monoclinic In2AlGaAsSb3 [Pm], superlattice with 2/2 periodicity
functional: DFT-PBE
atomic volume: 31.4 Å³/atom